crystal  space group  case  method  result
C  -  two-dimensional crystal, +1% uniaxial strain in its plane, at right angles to a shortest lattice vector  DFT-PBE  thickness t measured between outermost atomic centres 0.000 Å
Ga3InSe2S2  P3m1  +2% uniaxial strain along [11-20], other dimensions held  PET-OMAD-S+D3(BJ) (machine-learned potential)  energy relative to the unstrained structure 2.431 meV/atom; uniaxial stress σ (positive in tension) 1.717 GPa